Relaxed structures from a DFT study of the ligand transfer F* + Hhfac → hfac* + HF, which hands hfac to a top Zn atom (originally bonded to 4 F and 1 O) on fluorinated wurtzite ZnO(10-10), with 11.9 F per nm²

They can include metastable forms and reference structures, such as a clean host or a free molecule. Learned potentials proposed many of the starting structures, and made any amorphous part.

A slab (C5F38H2O50Zn64), relaxed in r2SCAN+rVV10 with the first 72 atoms held:
159
Lattice="12.232 0 0 -5.4269 10.9622 0 0 0 30" pbc="T T F"
F 7.604 2.604 6
F 3.189 5.344 6
F -1.225 8.085 6
F 6.592 10.825 6
F 5.708 0.108 6.566
F 1.293 2.848 6.566
F 9.11 5.589 6.566
F 4.696 8.329 6.566
Zn 0.763 1.065 7.164
Zn 8.58 3.806 7.164
Zn 4.166 6.546 7.164
Zn -0.249 9.287 7.164
Zn 6.806 1.475 7.353
Zn 2.391 4.216 7.353
Zn -2.023 6.957 7.353
Zn 5.794 9.697 7.353
O 2.419 0.333 7.753
O 10.237 3.073 7.753
O 5.822 5.814 7.753
O 1.407 8.554 7.753
F 8.484 0.379 7.923
F 4.069 3.119 7.923
F -0.345 5.86 7.923
F 7.472 8.6 7.923
O 11.643 0.29 8.563
Zn 10.093 1.431 8.645
O 7.228 3.031 8.563
Zn 5.678 4.171 8.645
O 2.813 5.771 8.563
Zn 1.264 6.912 8.645
O -1.601 8.512 8.563
Zn -3.151 9.652 8.645
Zn 3.641 1.34 8.679
Zn -0.774 4.081 8.679
Zn 7.043 6.822 8.679
Zn 2.629 9.562 8.679
F 5.519 0.695 8.988
F 1.105 3.436 8.988
F 8.922 6.176 8.988
F 4.507 8.917 8.988
Zn 12.2 0.006 10.413
Zn 7.785 2.747 10.413
Zn 3.371 5.487 10.413
Zn -1.044 8.228 10.413
O 9.46 1.704 10.505
O 5.045 4.444 10.505
O 0.63 7.185 10.505
O -3.784 9.925 10.505
O 3.331 1.725 10.573
O -1.083 4.466 10.573
O 6.734 7.206 10.573
O 2.319 9.947 10.573
Zn 6.114 0.017 10.766
Zn 1.699 2.757 10.766
Zn -2.716 5.498 10.766
Zn 5.102 8.238 10.766
Zn 9.171 0.023 11.44
Zn 10.832 2.724 11.447
Zn 4.756 2.763 11.44
Zn 0.342 5.504 11.44
Zn 6.417 5.465 11.447
Zn -4.073 8.244 11.44
Zn 2.002 8.205 11.447
Zn -2.412 10.946 11.447
O 0.27 1.677 11.48
O 6.446 1.766 11.519
O 8.087 4.417 11.48
O 2.031 4.507 11.519
O -2.384 7.247 11.519
O 3.673 7.158 11.48
O -0.742 9.898 11.48
O 5.433 9.988 11.519
O 2.485 0.3 13.342
O 8.655 0.392 13.306
Zn 0.799 1.326 13.343
O 10.305 3.036 13.349
O 4.248 3.137 13.315
Zn 8.611 4.05 13.34
O 5.887 5.768 13.343
O -0.149 5.87 13.326
Zn 4.196 6.791 13.345
O 1.478 8.508 13.346
O 7.661 8.607 13.306
Zn -0.189 9.564 13.34
Zn 6.978 1.415 13.379
Zn 2.557 4.154 13.389
Zn -1.83 6.891 13.372
Zn 5.982 9.615 13.363
Zn 7.335 6.847 14.029
Zn 2.912 9.596 14.036
Zn 3.903 1.39 14.068
Zn -0.508 4.13 14.082
O 5.546 0.353 14.224
O 1.118 3.071 14.209
O 8.962 5.802 14.171
O 4.542 8.554 14.191
O 11.662 0.327 14.304
O -1.539 8.567 14.301
Zn 9.996 1.366 14.411
O 7.263 3.071 14.351
Zn 5.583 4.111 14.434
O 2.86 5.813 14.355
Zn -3.222 9.579 14.406
Zn 1.18 6.847 14.454
F 6.721 7.49 15.811
F 2.305 10.238 15.829
F 3.307 2.089 15.85
F -1.122 4.821 15.877
Zn 0.07 0.007 16.128
Zn 1.388 2.716 16.123
Zn 9.227 5.465 16.086
Zn 4.852 8.142 16.068
Zn 0.425 10.932 16.116
Zn 7.934 2.782 16.195
Zn 3.432 5.489 16.25
Zn -0.951 8.304 16.173
O -3.787 9.881 16.243
O 9.47 1.624 16.278
O 5.044 4.402 16.301
O 0.62 7.193 16.308
F 1.666 4.583 16.649
F -2.701 7.341 16.559
F 6.305 1.74 16.893
F 5.265 9.92 16.859
O 0.31 1.59 17.083
O 8.062 4.44 17.054
O 3.664 7.169 17.066
O -0.788 9.939 17.07
Zn 9.028 0.057 17.448
Zn 4.616 2.835 17.449
Zn 0.048 5.624 17.504
Zn 8 8.341 17.457
Zn 6.424 5.209 17.604
Zn 2.014 7.957 17.557
Zn -2.461 10.682 17.62
Zn 10.875 2.289 17.685
F 6.893 6.982 18.248
F 3.62 1.434 18.284
F -0.621 3.945 18.293
F 2.46 9.707 18.262
O -1.532 6.356 18.646
F 3.232 4.355 18.693
F 9.862 1.113 18.838
F -3.389 9.447 18.801
F 5.569 3.973 18.896
O 1.198 6.66 18.902
H 4.113 4.38 19.087
C -1.474 6.316 19.891
F 8.7 5.158 19.966
C 0.911 6.706 20.153
F 2.842 7.993 20.533
C -2.832 6.107 20.594
F -3.539 7.242 20.562
C -0.33 6.485 20.7
F 2.895 5.914 21.145
C 2.112 7 21.057
H -0.44 6.482 21.773
F -2.687 5.742 21.874
F 1.747 7.349 22.292

A slab (C5F38H2O50Zn64), relaxed in r2SCAN+rVV10 with the first 72 atoms held:
159
Lattice="12.232 0 0 -5.4269 10.9622 0 0 0 30" pbc="T T F"
F 7.604 2.604 6
F 3.189 5.344 6
F -1.225 8.085 6
F 6.592 10.825 6
F 5.708 0.108 6.566
F 1.293 2.848 6.566
F 9.11 5.589 6.566
F 4.696 8.329 6.566
Zn 0.763 1.065 7.164
Zn 8.58 3.806 7.164
Zn 4.166 6.546 7.164
Zn -0.249 9.287 7.164
Zn 6.806 1.475 7.353
Zn 2.391 4.216 7.353
Zn -2.023 6.957 7.353
Zn 5.794 9.697 7.353
O 2.419 0.333 7.753
O 10.237 3.073 7.753
O 5.822 5.814 7.753
O 1.407 8.554 7.753
F 8.484 0.379 7.923
F 4.069 3.119 7.923
F -0.345 5.86 7.923
F 7.472 8.6 7.923
O 11.643 0.29 8.563
Zn 10.093 1.431 8.645
O 7.228 3.031 8.563
Zn 5.678 4.171 8.645
O 2.813 5.771 8.563
Zn 1.264 6.912 8.645
O -1.601 8.512 8.563
Zn -3.151 9.652 8.645
Zn 3.641 1.34 8.679
Zn -0.774 4.081 8.679
Zn 7.043 6.822 8.679
Zn 2.629 9.562 8.679
F 5.519 0.695 8.988
F 1.105 3.436 8.988
F 8.922 6.176 8.988
F 4.507 8.917 8.988
Zn 12.2 0.006 10.413
Zn 7.785 2.747 10.413
Zn 3.371 5.487 10.413
Zn -1.044 8.228 10.413
O 9.46 1.704 10.505
O 5.045 4.444 10.505
O 0.63 7.185 10.505
O -3.784 9.925 10.505
O 3.331 1.725 10.573
O -1.083 4.466 10.573
O 6.734 7.206 10.573
O 2.319 9.947 10.573
Zn 6.114 0.017 10.766
Zn 1.699 2.757 10.766
Zn -2.716 5.498 10.766
Zn 5.102 8.238 10.766
Zn 9.171 0.023 11.44
Zn 10.832 2.724 11.447
Zn 4.756 2.763 11.44
Zn 0.342 5.504 11.44
Zn 6.417 5.465 11.447
Zn -4.073 8.244 11.44
Zn 2.002 8.205 11.447
Zn -2.412 10.946 11.447
O 0.27 1.677 11.48
O 6.446 1.766 11.519
O 8.087 4.417 11.48
O 2.031 4.507 11.519
O -2.384 7.247 11.519
O 3.673 7.158 11.48
O -0.742 9.898 11.48
O 5.433 9.988 11.519
O 2.484 0.3 13.342
O 8.656 0.393 13.307
Zn 0.8 1.333 13.347
O 4.247 3.132 13.314
Zn 8.61 4.048 13.342
O 5.894 5.761 13.349
O -0.158 5.857 13.334
Zn 4.216 6.801 13.338
O 1.477 8.517 13.34
O 7.662 8.602 13.305
Zn -0.191 9.569 13.34
Zn 6.976 1.413 13.38
O 10.308 3.037 13.351
Zn 2.56 4.148 13.383
Zn -1.836 6.884 13.371
Zn 5.986 9.617 13.361
Zn 7.34 6.843 14.036
Zn 2.912 9.598 14.042
Zn 3.903 1.388 14.075
Zn -0.509 4.122 14.105
O 5.546 0.351 14.229
O 1.126 3.074 14.217
O 8.969 5.795 14.19
O 4.546 8.561 14.191
O 11.666 0.328 14.306
O 7.262 3.07 14.35
O 2.86 5.824 14.318
O -1.546 8.565 14.29
Zn 9.996 1.365 14.411
Zn 5.577 4.101 14.448
Zn 1.185 6.85 14.427
Zn -3.226 9.58 14.404
F 6.736 7.53 15.805
F 2.307 10.24 15.833
F 3.321 2.057 15.864
F -1.134 4.74 15.948
Zn 0.097 0.004 16.123
Zn 1.444 2.721 16.131
Zn 9.203 5.458 16.106
Zn 4.869 8.169 16.076
Zn -0.947 8.294 16.148
Zn 0.42 10.943 16.127
Zn 7.907 2.788 16.203
Zn 3.473 5.526 16.185
O 9.463 1.643 16.274
O 5.011 4.378 16.302
O 0.628 7.187 16.28
O -3.771 9.87 16.251
F -2.678 7.322 16.583
F 1.733 4.596 16.652
F 6.304 1.737 16.901
F 5.271 9.948 16.863
O 0.309 1.607 17.048
O 3.656 7.19 17.037
O 8.029 4.441 17.071
O -0.751 9.9 17.081
Zn 9.027 0.076 17.456
Zn 4.597 2.84 17.543
Zn 0.081 5.628 17.462
Zn 2.009 7.979 17.536
Zn 8 8.318 17.457
Zn 10.876 2.293 17.64
Zn -2.43 10.63 17.635
Zn 6.38 5.164 17.685
F 6.884 6.966 18.238
F 3.657 1.365 18.285
F 2.481 9.712 18.266
F -0.408 3.861 18.365
O -1.503 6.22 18.628
F 9.864 1.16 18.831
F -3.371 9.399 18.806
H 1.092 3.489 18.924
F 5.447 3.96 18.868
O 1.221 6.64 18.864
F 2.022 3.505 19.094
C -1.426 6.181 19.875
F 8.756 5.012 19.989
C 0.955 6.614 20.12
F -3.491 7.115 20.516
C -2.781 5.984 20.588
F 2.688 8.101 20.639
C -0.274 6.339 20.672
F 3.099 5.982 20.84
C 2.165 6.92 21.006
H -0.369 6.295 21.745
F -2.635 5.662 21.877
F 1.848 6.984 22.3
